Within r²SCAN+rVV10, C11H7N5 (Cc) is found to have a hole effective mass mh* at 6° from [001] of 1.7 m_0 and a mh at 6° to the (100) plane normal of 5.0 m_0.

Sc2CuSb4 (P-4m2) was studied in r2SCAN, where its number of electrons in occupied 3d states per Sc atom equals 1.9, its occupied Sc 3d band centre relative to EF equals -1.94 eV, its number of electrons in occupied 3d states per Cu atom equals 9.7, its occupied Cu 3d band centre relative to EF equals -3.77 eV, its number of electrons in occupied 5s states per Sb atom equals 1.7 and its occupied Sb 5s band centre relative to EF equals -9.43 eV.